optB88-vdW on rev-vdW-DF2 geometries gives an ordered monolayer of the alcohol C18H38O (R-OH → RO* + H*, R = octadecyl, H* on a surface anion) on uncoated rutile-phase SnO$_{2}$(110) (remark: not checked against measurements; sensitive to the slab's thickness; a small difference, which magnifies errors; at one density or more, protons moved, so the layer isn't quite the equation's product) a reaction energy per added molecule (on going from 3.11 to 4.66 per nm², negative if favourable) of -2.9 eV.